HSE06 predicts that Na$_{2}$Al$_{2}$O(BO$_{3}$)$_{2}$ (Cc) has a calculated least direct gap of 6.52 eV and a calculated band gap with spin-orbit coupling of 6.35 eV.

r²SCAN gives ordered Ta$_{0.4}$Nb$_{0.6}$ (Fmmm) a mean Bader charge (Ta) of -0.04 e and a mean Bader charge (Nb) of 0.03 e.

r²SCAN predicts that Ba$_{2}$CuIn$_{7}$ (P-4m2) has a reflectance (450 nm) of 61 %, a reflectance (550 nm) of 57 %, a reflectance (633 nm) of 59 % and a reflectance (650 nm) of 60 %.

r2SCAN+rVV10 shifted to the HSE06 gap gives Cs$_{2}$MgZn$_{2}$Se$_{4}$ (C2/m) an onset of direct absorption at 1 per μm of 3.27 eV, a calculated onset above band gap of 0.07 eV, an onset of direct absorption at 10 per μm of 4.17 eV, a direct absorption at 589 nm of 0.00 per μm and an efficiency of an ideal solar cell 0.5 μm thick by direct absorption of 2.3 %.